| Formula | Symmetry | Theory | Formation energy [eV per atom] |
|---|---|---|---|
| RbAgSe | P4/nmm | PET-OMat-S (machine-learned potential) | -0.64 |
| LiLa₂NbO₆ | R3 | DFT (PBEsol) | -3.10 |
| Rb₅AgO₂Te | P4/mmm | hybrid DFT (HSE06) | -0.97 |
| ZrTe₃ | P2₁/m | optPBE-vdW | -0.71 |